- RuTi7 [I4/mmm]: r²SCAN-L N(E) within ~0.2 eV of E_F 1.716 states/eV per atom
- Fe3Pd5Pt2 [P4/mmm]: DFT-LDA N(E) within ~0.2 eV of E_F 0.892 states/eV per atom, spin polarisation near the Fermi level -32.10 %, maximum spin magnetic moment on a single atom 2.938 μ_B
- Al5CuFeLa [Imm2]: optB88-vdW N(E) within ~0.2 eV of E_F 0.522 states/eV per atom
- GeNi3Pt3Si2 [I-4m2], at 6 GPa: r²SCAN N(E) within ~0.2 eV of E_F 0.307 states/eV per atom